At the GFN1-xTB (tight binding) level, Pb$_3$SnSe$_4$ (P4/mmm) shows a K$_0$ of 98 GPa.

According to PET-OMat-S (machine-learned potential), RuNiSi$_4$ (R$\bar{3}$m) has a K$_0$ of 150 GPa.